First-principles data

Task: estimate the r2SCAN+U result for BaCo₄Sb₂O₁₂ [I4/m].
Answer: V/N 11.2 Å3/atom